Calculated properties

r²SCAN run on tetragonal Ba₂NiPtN (P4/mmm) finished: resistivity times mean free path along worst axis = 73.8 ×10⁻¹⁶ Ω m²
r²SCAN run on orthorhombic Sc₁₄HfZr (Amm2) finished: resistivity times mean free path along worst axis = 30.6 ×10⁻¹⁶ Ω m², spin polarisation of current = 38 %
r²SCAN run on hexagonal ErHg₃ (P6₃/mmc) finished: resistivity times mean free path along worst axis = 14.6 ×10⁻¹⁶ Ω m²
r²SCAN run on tetragonal La₂Au₃Zn₄Ge (P-4m2) finished: resistivity times mean free path along worst axis = 39.7 ×10⁻¹⁶ Ω m²